Simulation summary

HSE06 on r2SCAN+rVV10 geometries gives 2H-WS2 (space group P63/mmc) with V replacing 4.17% of the W atoms (7.7×10²⁰ cm⁻³) (bulk layered host at its undoped r2SCAN+rVV10 lattice constants, regularly spaced neutral dopants, without spin-orbit effects) (remark: not checked against measurements) an rms hole–defect scattering matrix element of the dopant multiplied by supercell volume Ω, for q = 0.66 Å⁻¹ at 0.67 eV from the valence band maximum of 81 eV Å³.
TASK on r2SCAN geometries predicts that InP (F-43m) with Si on 3.12% of the P sites (6.1×10²⁰ cm⁻³) (periodic array of neutral dopants, at the undoped r2SCAN+rVV10 lattice, no spin-orbit coupling) (remark: not checked against measurements) has an rms hole–defect scattering matrix element of the dopant multiplied by supercell volume Ω, for q = 0.53 Å⁻¹ at 0.23 eV from the valence band maximum of 110 eV Å³.
HSE06 on r2SCAN geometries gives crystalline germanium (Fd-3m) with 6.8×10²⁰ cm⁻³ of thallium impurities occupying 1.56% of the lattice sites (neutral dopants in a periodic supercell, undoped r2SCAN lattice parameters, without SOC, CBM taken at L) (remark: not checked against measurements) an rms hole–defect scattering matrix element of the dopant multiplied by supercell volume Ω, for q = 0.55 Å⁻¹ at 0.38 eV from the valence band maximum of 120 eV Å³.
r2SCAN on r2SCAN+rVV10 geometries gives 2H-WS2 (P63/mmc) with As on 1.56% of the S sites (5.7×10²⁰ cm⁻³) (bulk layered crystal, periodic array of neutral dopants, at the undoped r2SCAN+rVV10 lattice, no spin-orbit coupling) (remark: not checked against measurements) an rms hole–defect scattering matrix element of the dopant multiplied by supercell volume Ω, for q = 0.57 Å⁻¹ at 0.52 eV from the valence band maximum of 60 eV Å³.
HSE06 on r2SCAN geometries predicts that Fd-3m Si with [In_Si] = 1.5×10²¹ cm⁻³ (3.12% of lattice sites) (periodic charge-neutral doping, pristine r2SCAN lattice constants, SOC not included) (remark: not checked against measurements) has an rms hole–defect scattering matrix element of the dopant multiplied by supercell volume Ω, for q = 0.82 Å⁻¹ at 0.32 eV from the valence band maximum of 160 eV Å³.
LAK on r2SCAN+rVV10 geometries gives 2H-WSe2 (space group P63/mmc) with Nb replacing 3.12% of the W atoms (5.0×10²⁰ cm⁻³) (bulk layered host at its undoped r2SCAN+rVV10 lattice constants, regularly spaced neutral dopants, without spin-orbit effects) (remark: not checked against measurements) an rms hole–defect scattering matrix element of the dopant multiplied by supercell volume Ω, for q = 0.95 Å⁻¹ at 0.27 eV from the valence band maximum of 32 eV Å³.
HSE06 on r2SCAN geometries gives SiGe (F-43m) with Ga on 3.7% of the Ge sites (8.7×10²⁰ cm⁻³) (ordered alloy, periodic array of neutral dopants, at the undoped r2SCAN lattice, no spin-orbit coupling) (remark: not checked against measurements) an rms hole–defect scattering matrix element of the dopant multiplied by supercell volume Ω, for q = 0.65 Å⁻¹ at 0.43 eV from the valence band maximum of 42 eV Å³.
LAK on r2SCAN geometries gives SiGe:Ga (F-43m, N_Ga = 7.3×10²⁰ cm⁻³, 3.12% of Ge sites) (ordered alloy, neutral dopants in a periodic supercell, undoped r2SCAN lattice parameters, without SOC) (remark: not checked against measurements) an rms hole–defect scattering matrix element of the dopant multiplied by supercell volume Ω, for q = 0.57 Å⁻¹ at 0.34 eV from the valence band maximum of 62 eV Å³.
r2SCAN predicts that diamond-structure Ge (Fd-3m) in which Ga replaces 1.56% of the atoms (N_Ga = 6.8×10²⁰ cm⁻³) (periodic dopants in the neutral charge state, undoped r2SCAN lattice vectors, spin-orbit effects omitted, bottom of the conduction band taken at L) (remark: not checked against measurements) has an rms hole–defect scattering matrix element of the dopant multiplied by supercell volume Ω, for q = 0.55 Å⁻¹ at 0.38 eV from the valence band maximum of 49 eV Å³.
LAK on r2SCAN geometries gives GaAs:Cd (F-43m, N_Cd = 6.9×10²⁰ cm⁻³, 3.12% of Ga sites) (periodic charge-neutral doping, pristine r2SCAN lattice constants, SOC not included) (remark: not checked against measurements) an rms hole–defect scattering matrix element of the dopant multiplied by supercell volume Ω, for q = 0.55 Å⁻¹ at 0.27 eV from the valence band maximum of 84 eV Å³.
LAK on r2SCAN geometries gives SiGe (F-43m) with Tl on 6.25% of the Si sites (1.5×10²¹ cm⁻³) (ordered alloy, periodic array of neutral dopants, at the undoped r2SCAN lattice, no spin-orbit coupling) (remark: not checked against measurements) an rms hole–defect scattering matrix element of the dopant multiplied by supercell volume Ω, for q = 0.80 Å⁻¹ at 0.36 eV from the valence band maximum of 180 eV Å³.
r2SCAN predicts that diamond-structure Ge (Fd-3m) in which Al replaces 1.56% of the atoms (N_Al = 6.8×10²⁰ cm⁻³) (periodic dopants in the neutral charge state, undoped r2SCAN lattice vectors, spin-orbit effects omitted, bottom of the conduction band taken at L) (remark: not checked against measurements) has an rms hole–defect scattering matrix element of the dopant multiplied by supercell volume Ω, for q = 0.55 Å⁻¹ at 0.38 eV from the valence band maximum of 46 eV Å³.